Ba2SrSeO6 (Fm-3m), Li on Sr's site, in the growth that favours it most by r2SCAN with HSE06 band edges => E_form at the VBM (q = +1) 1.13 eV, E_form at the VBM (q = 0) 1.14 eV, E_form at the VBM (q = -1) 2.04 eV
MoTbO4F (P2_1/c), (10-2) face, O-terminated, with F and 2 O beneath by r²SCAN (remark: 4f levels left out) => occupied surface-state level above the bulk VBM 0.21 eV, direction-averaged surface stress (tensile positive) 1.3 N/m
(Fe0.25In0.75)2O3 (R-3c), disordered solid solution by r2SCAN+U => average magnitude of the local Fe spin moment (atomic spheres) 3.97 Bohr magnetons, average magnitude of the local O spin moment (atomic spheres) 0.06 Bohr magnetons
Ru7W (P-6m2), dilute Mn impurity by r²SCAN (remark: it replaces Ru) => enthalpy of solution at saturation 0.41 eV, solute relaxation volume -0.2 Å³ per solute atom, μ_solute 3.2 Bohr magnetons
BiAgP2Se6 (R-3), missing P atom (v_P), site 6c at 0 0 0.22, in the growth that favours it most by r2SCAN+rVV10 with HSE06 band edges (remark: further charges may be stable) => defect formation enthalpy with the Fermi energy at midgap 1.42 eV
monoclinic HfO2, Zr–Sr complex (Zr_Hf–Sr_Hf) by PBE0 (remark: the host may rearrange around Sr_Hf–Zr_Hf(+1)) => donor level (0/+1) above Ev 1.10 eV
ZnBaAsF (P4/nmm), O substituting for As (O_As), in the growth that favours it most by r2SCAN with HSE06 band edges => defect formation enthalpy with the Fermi energy at midgap 1.53 eV
MgAs4 (P4_12_12), Sn substituting for As (Sn_As), site 8b at 0.07 0.68 0.8 by r2SCAN with HSE06 band edges => emission linewidth at 300 K for electron capture by the 0 charge state 0.23 eV
RbHSO4 (Pc), F substituting for O (F_O), site 2a at 0.84 0.49 0.94, in the growth that favours it most by r2SCAN with HSE06 band edges => defect formation enthalpy with the Fermi energy at midgap 1.30 eV
NbCaF6 (C2/m), (100) face, F-terminated, with CaNbF4 beneath, from the bulk band edges by r²SCAN => electron affinity χ 3.9 eV
cuspidine (Ca4Si2O7F2), Cl substituting for O (Cl_O), site 4e at 0.3 0.54 0.84 by HSE06 => transition level (-1/+1) above Ev 5.21 eV, transition level (-1/+1) below Ec 1.24 eV
Co21GaHfB6 (Fm-3m), disordered solid solution by r²SCAN => mixing energy per atom (ΔE_mix) -0.3 meV per atom, symmetric Margules parameter W -0.020 eV per shared site, spin magnetisation per atom 0.93 μ_B/atom, theoretical density 8.99 g/cm^3, relative volume deviation from Vegard's law 0.1 %
AlN, S–Mg complex (S_N–Mg_Al) by HSE06 => pairing energy (Mg_Al^{×} + S_N^{•} ⇌ (Mg_Al-S_N)^{•}, positive if bound) 0.35 eV, pairing energy (Mg_Al′ + S_N^{•} ⇌ (Mg_Al-S_N)^{×}, positive if bound) 0.74 eV
wurtzite GaN (P63mc), Ca on Ga's site next to a vacancy of Ga by r²SCAN (remark: the host may rearrange around Ca_Ga–v_Ga(0); Ca_Ga–v_Ga can rearrange into a lower defect) => pairing energy (Ca_Ga′ + v_Ga^{•} ⇌ (Ca_Ga-v_Ga)^{×}, positive if bound) 1.53 eV
Pd7Fe (Fm-3m), (110) face, terminated by a half-occupied layer of Pd, with FePd3 beneath by r²SCAN => site-projected magnetic moment of the outermost Pd atoms 0.36 Bohr magnetons, site-projected magnetic moment of the outermost Fe atoms 3.63 Bohr magnetons
Al7YN8 (Cm), C substituting for N (C_N), site 2a at 0.7 0 0.01 by r2SCAN with HSE06 band edges (remark: further charges may be stable) => emission linewidth at 300 K for electron capture by the 0 charge state 0.59 eV
monoclinic ZrO2, C substituting for O (C_O), site 4e at 0.43 0.17 0.66 by DD-RSH-CAM => no-phonon line energy for hole trapping by the defect in charge state +3 3.22 eV, relaxation energy E_rel (hole capture, initial charge +3) 1.44 eV, mean energy of the phonons coupled to hole capture by a centre of charge +3 102 meV, lower-bound estimate of the Huang–Rhys parameter S for hole trapping in charge state +3 14.2, classical activation energy for non-radiative capture of a hole by the defect with charge +3 0.55 eV, Eem (radiative h⁺ capture, initial charge +3) 1.78 eV
zinc-blende ZnS, Al–Ag complex (Al_Zn–Ag_Zn) by HSE06 => total magnetization for charge state q = +1 1 Bohr magnetons, total magnetization for charge state q = 0 0 Bohr magnetons
α-Zr2O(PO4)2 (C2/m), (001) surface, ending in ZrO3 over OP by r²SCAN => shift of the outer Zr atoms toward the vacuum, relative to the slab midplane -0.31 Å
orthorhombic Al6Mn, dilute Sn impurity by r²SCAN (remark: it replaces Al; with a chemical potential of 0.0 eV for the replaced atom) => heat of solution with respect to the pure elemental solute 0.89 eV
Au2GdSi2 (I4/mmm), (101) face, terminated by a half-occupied layer of Gd, with Au beneath by r²SCAN => surface energy γ 1.1 J/m2
ordered Mg0.5Zn1.5Ga (Immm), (100) face, MgZn3Ga2-terminated, with MgZn3Ga2 beneath by r²SCAN => direction-averaged surface stress (tensile positive) 1.6 N/m
zinc-blende InP (F-43m), S on P's site next to a vacancy of P by HSE06 (remark: the host may rearrange around S_P–v_P(0)) => metastable donor level (0/+1) above Ev 0.68 eV, metastable donor ionization energy (0/+1) 0.68 eV
MgO, vacancy–B complex (v_O–B_Mg) by r²SCAN (remark: B_Mg–v_O can rearrange into a lower defect) => pairing energy (B_Mg^{•} + v_O^{••} ⇌ (B_Mg-v_O)^{•••}, positive if bound) 0.46 eV, pairing energy (B_Mg^{•} + v_O^{•} ⇌ (B_Mg-v_O)^{••}, positive if bound) 0.30 eV, pairing energy (B_Mg^{•} + v_O^{×} ⇌ (B_Mg-v_O)^{•}, positive if bound) 0.42 eV, pairing energy (B_Mg^{×} + v_O^{×} ⇌ (B_Mg-v_O)^{×}, positive if bound) 0.74 eV, pairing energy (B_Mg′ + v_O^{×} ⇌ (B_Mg-v_O)′, positive if bound) 1.29 eV